Simulation summary

Nb5W4 [P-3m1]
functional: DFT (r2SCAN)
magnetization M: 0.00 Bohr magnetons per atom

orthorhombic Cu<sub>2</sub>FeO<sub>4</sub>(013) surface [Imma]
functional: r2SCAN+U+rVV10
remark: may be polar
surface formation energy: 1.32 J/m2

strontium feldspar (SrAl<sub>2</sub>Si<sub>2</sub>O<sub>8</sub>)
functional: DFT (r2SCAN)
magnetization M: 0.00 Bohr magnetons per atom

rhombohedral Sr<sub>2</sub>Co<sub>3</sub>O<sub>8</sub> [R-3m]
functional: DFT (r2SCAN)
K<sub>0</sub>: 137 GPa

Hg8Cd3RuTe12 [P1]
functional: r2SCANh
density: 7.17 g/cm^3
energy relative to the most stable decomposition products: 101 meV/atom

monoclinic La<sub>2</sub>C<sub>2</sub>F(100) surface [C2/c]
functional: DFT (r2SCAN)
surface formation energy: 0.50 J/m2

monoclinic K<sub>2</sub>Pb<sub>2</sub>Te<sub>3</sub>(100) surface [C2/c]
functional: r2SCAN+rVV10
surface formation energy: 0.32 J/m2

MnFe14Si [Cmmm], (001) surface
functional: DFT (r2SCAN)
r²SCAN ΔE<sub>ads</sub>(H): -0.77 eV
CH<sub>3</sub> adsorption energy (r2SCAN): 0.12 eV
r²SCAN adsorption energy difference ΔE_H − ΔE_CH<sub>3</sub>: -0.89 eV

orthorhombic ThOsB<sub>4</sub>(010) surface [Cmmm]
functional: r2SCAN+rVV10
surface formation energy: 2.66 J/m2

rhombohedral Sr<sub>4</sub>CaO<sub>5</sub> [R-3m]
functional: hybrid DFT (HSE06)
calculated minimum direct band gap: 4.98 eV
calculated band-gap energy (incl. SOC): 4.80 eV

monoclinic Tm<sub>2</sub>MoO<sub>6</sub> [C2/c]
functional: DFT (r2SCAN)
shear modulus: 61 GPa
E: 159 GPa

YCu4Al2 [I4/mmm]
functional: r2SCAN, from the Fermi surface
direction-averaged plasma frequency: 4.86 eV

tetragonal Hf<sub>3</sub>TaRu<sub>4</sub>(111) surface [P4/mmm]
functional: DFT (r2SCAN)
surface formation energy: 2.48 J/m2

hexagonal Sc<sub>2</sub>MnNi<sub>3</sub>(10-12) surface [P6<sub>3</sub>/mmc]
functional: DFT (r2SCAN)
surface formation energy: 1.85 J/m2

rhombohedral Cs<sub>6</sub>SeCl<sub>4</sub> [R-3c]
functional: r2SCAN+rVV10
density: 3.67 g/cm^3
cohesion energy: 3.08 eV atom⁻¹

SnIrO4 [P21/c], (11-1) surface
functional: DFT (r2SCAN)
work function Φ: 6.02 eV